Computed values

When perovskite-phase CaTiO<sub>3</sub> with Sn occupying 6 of the Ti sites in 8 formula units (one SQS supercell, lattice and ions fully relaxed) is calculated with DFT (PBEsol) (remark: not checked against measurements), the E − 0.25 E(perovskite CaTiO<sub>3</sub>) − 0.75 E(perovskite CaSnO<sub>3</sub>) is 31.8 meV per formula unit.